Simulation summary

At the HSE06 on r²SCAN geometries level, H interstitial at the (111) ISF in ZnTe (F-43m) (q = +1) (remark: not checked against measurements) shows a minimum segregation energy over sites in the planar fault, for the side of the polar fault on which the defect has the lower energy, negative if bound to the fault of -0.019 eV.